- α-Al2O3 (space group R-3c), La on Al's site next to La on Al's site, in its lowest form at each charge: HSE06 (remark: the supercell may bias an open shell's anisotropy; a charge isn't stable at this strain; not checked against measurements) defect level E(0/-1) − E_v, hydrostatic strain with ΔV/V₀ = +1.5% 7.974 eV, CTL (0/-1) referenced to the valence band edge, +2% in-plane biaxial strain on (001) 7.847 eV